DFT results

Al4W3 in I4/mmm
functional: SevenNet-0 (machine-learned potential)
C44: 43.21 GPa
νH: 0.418

Mo2WNbSi8 in P4/mmm
functional: r2SCAN
volume per atom: 13.7 Å3/atom

chalcopyrite BeSiP2
functional: DD-PBE0+SOC
calculated Eg (direct): 1.781 eV

KAcSe2 in R-3m, -3% biaxial strain in the (0001) plane, other dimensions held
functional: r2SCAN
remark: without LO-TO splitting
highest Γ-point phonon frequency: 158 cm^-1

WYMgCaO6 in Cm
functional: TM
ΔHf: -2.72 eV/atom

ZnHgMg2Se4 in R3m
functional: LDA
ΔHf: -0.81 eV/atom

Nb3ReS8 in R3m
functional: r2SCAN+D3(BJ)
minimum optical phonon frequency ω_min at the Γ point (imaginary modes negative): 133.4 cm^-1

BiYCsH in P3m1, on the lattice of CsInBiH
functional: r2SCAN+D3(BJ)-ATM
minimum optical phonon frequency ω_min at the Γ point (imaginary modes negative): 56.17 cm^-1
⟨ε∞⟩: 5.888
static refractive index n(0) averaged over directions: 2.427
double refraction (ne − no): -0.334

Zr2Nb3Sc in P-62m
functional: PBEsol
volume per atom: 19.9 Å3/atom

Sn2HfGeN4 in Cm, +2% uniaxial strain along [010]
functional: PET-MAD-S 1.6+D3(BJ) (machine-learned potential)
volume per atom: 15.3 Å3/atom

Ti2V2Ru in R-3m
functional: PBEsol
minimum optical phonon frequency ω_min at the Γ point (imaginary modes negative): 184.3 cm^-1

Sn3Si11 in I-4m2
functional: PET-OMat-S (machine-learned potential)
C44: 54.77 GPa
νH: 0.247
empirical Vickers hardness estimate: 6.596 GPa
polycrystalline longitudinal elastic wave velocity vl: 6.195 km s⁻¹
transverse acoustic velocity vT in polycrystalline form: 3.592 km s⁻¹
Debye characteristic temperature from elastic data: 415.5 K

WB2 (tungsten diboride) in Pmmn
functional: r2SCAN
unit-cell parameter a: 2.923 Å
b: 4.647 Å
cell length c: 4.216 Å
density: 11.92 g/cm^3
mean NN distance: 1.953 Å
measured: WB2 (hexagonal): density = 12.75 g/cm³

RuLaGeN in P4/nmm
functional: PBEsol
DOS within ~0.2 eV of EF: 0.410 states/eV per atom
isotropic shear modulus μ (Hill approximation): 56.29 GPa
E_VRH: 149.6 GPa
C11: 183.6 GPa
C12: 103.4 GPa
C13: 124.4 GPa

AgAuTiMg in F-43m
functional: rVV10
DOS within ~0.2 eV of EF: 0.639 states/eV per atom
mean magnitude of the group velocity on the Fermi surface: 3.563 10⁵ m/s
isotropic shear modulus μ (Hill approximation): 37.33 GPa
E_VRH: 99.93 GPa
C11: 124.8 GPa
C12: 92.26 GPa

Ca2PdAu in Immm
functional: AM05
DOS within ~0.4 eV of EF: 0.444 states/eV per atom